Computed values

Compound; System; Method; Remark; Result
silicon (100)-(2×1) surface with one NH2 group and one hydrogen atom per dimer and the groups lined up on one side of the row; "band of the antisymmetric C-H stretch of CH3 bonded to N (the lower in wavenumber of 2 such; 3 modes per cell) at the reacting site after the step N-H* + Hf(NEtMe)4 → N-Hf(NEtMe)3* + HNEtMe, lateral cell size 1.2 nm²"; r²SCAN+rVV10; the product may have lower forms; "min. harmonic freq. in the band 2966 cm-1; highest harmonic normal-mode frequency within the band 2973 cm-1"
amorphous SiO2 surface model (OH coverage = 4.1 nm⁻²); band of the Si-O stretch of OH bonded to Si (3 modes per cell) at the reacting site before the step O-H* + Si(nPr)(OMe)3 → O-Si(nPr)(OMe)2* + MeOH, lateral cell size 1.5 nm²; r²SCAN+rVV10; "such values missed their lab check in r2SCAN+rVV10; one small patch, and a learned potential made the glass; less sure, as it couples to atoms that were held"; "min. harmonic freq. in the band 917 cm-1; highest harmonic normal-mode frequency within the band 965 cm-1; harmonic infrared absorption frequency for surface-normal polarisation 959 cm-1; harmonic vibrational wavenumber for polarisation in the surface plane 952 cm-1"
adsorbate-free Ir(111); "band of the bend of CH bonded to two C and Co (the 5th highest in wavenumber of 6 such; 2 modes per cell) at the reacting site after the step CoCp(CO)2 → Co(C5H5)(CO)* + CO*, lateral cell size 1.0 nm²"; r²SCAN+rVV10; "such values missed their lab check in r2SCAN+rVV10; the product may have lower forms"; "min. harmonic freq. in the band 931 cm-1; highest harmonic normal-mode frequency within the band 953 cm-1"
hydroxylated α-Al2O3(0001) with a bridging OH density of 15.3 nm⁻²; "band of the Al-O stretch of OH bonded to two Al (mixed with the bend of OH bonded to two Al; 2 modes per cell) at the reacting site after the step Ru(dmbd)(CO)3 → Ru(dmbd)(CO)2* + CO (dmbd = 2,3-dimethylbutadiene), lateral cell size 1.4 nm²"; r²SCAN+rVV10; "such values missed their lab check in r2SCAN+rVV10; the product may have lower forms; less sure, as it couples to atoms that were held"; "min. harmonic freq. in the band 651 cm-1; highest harmonic normal-mode frequency within the band 662 cm-1"
(110)-oriented germanium with hydrogen surface termination outside the reaction site; band of the bend of GeH bonded to three Ge (2 modes per cell) beside the reacting site before the step SiH4(g) → SiH3* + H* (at two bonded surface atoms (bare Ge and bare Ge)), lateral cell size 1.4 nm²; r²SCAN+rVV10; -; "min. harmonic freq. in the band 566 cm-1; highest harmonic normal-mode frequency within the band 580 cm-1"
Ru(0001), with a quarter layer of O in hcp hollows (2×2); band of the C-C stretch of CH3 bonded to C (2 modes per cell) at the reacting site after the step ZnEt2 → ZnEt* + Et*, 1.0 nm² cell; r²SCAN+rVV10; "such values missed their lab check in r2SCAN+rVV10; the product may have lower forms"; "min. harmonic freq. in the band 1004 cm-1; highest harmonic normal-mode frequency within the band 1016 cm-1"
NH2/H-terminated AlN(10-10) (one NH2 on each surface Al, one H on each surface N); band of the rock of NH2 bonded to Al (2 modes per cell) at the reacting site before the step N-H* + Hf(NEtMe)4 → N-Hf(NEtMe)3* + HNEtMe, lateral cell size 0.9 nm²; r²SCAN+rVV10; less sure, as it couples to atoms that were held; "min. harmonic freq. in the band 729 cm-1; highest harmonic normal-mode frequency within the band 753 cm-1; harmonic infrared absorption frequency for surface-normal polarisation 748 cm-1; harmonic vibrational wavenumber for polarisation in the surface plane 730 cm-1"
adsorbate-free W(110); "band of the symmetric W-O stretch of O bonded to C and two W (mixed with the Mo-C stretch of C bonded to Mo and O; 2 modes per cell) at the reacting site after the step Mo(CO)6 → Mo(CO)5* + CO*, lateral cell size 1.1 nm²"; r²SCAN+rVV10; "such values missed their lab check in r2SCAN+rVV10; the product may have lower forms"; "min. harmonic freq. in the band 416 cm-1; highest harmonic normal-mode frequency within the band 430 cm-1"
Si0.5Ge0.5(100) with OH on the Si atom and H on the Ge atom of every dimer, alternating sides along the row; band of the O-H stretch of OH bonded to Si (3 modes per cell) at the reacting site before the step O-H* + MoO2Cl2 → O-MoO2Cl* + HCl, lateral cell size 1.2 nm²; r²SCAN+rVV10; one random arrangement of the alloy; "min. harmonic freq. in the band 3798 cm-1; highest harmonic normal-mode frequency within the band 3805 cm-1"